With DFT (PBEsol), we obtain for Pd<sub>3</sub>InSn<sub>2</sub> in P6<sub>3</sub>/mmc (remark: doubtful) an energy relative to the P6/mmm order with 60% unlike pairs of 48.53 meV/atom.